First-principles data

| crystal | system | theory | remark | quadrupole coupling C_Q of ¹¹⁵In [MHz] | field-gradient asymmetry η |
|---|---|---|---|---|---|
| a-InGaZnO4 at a low density of 5.24 g/cm³ | In atom (bonded to 4 O; to 5 O without the defect; 2.58 Å from the defect) at an O vacancy (charge +2; the missing O was bonded to 1 In, 1 Ga and 1 Zn; nearest metals In at 2.6 Å, Zn at 2.9 Å and Zn at 3.4 Å) | DFT-r2SCAN | such values missed their lab check, which had only other elements; a learned potential made the glass; includes a lasting rearrangement of the glass | 384 | 0.64 |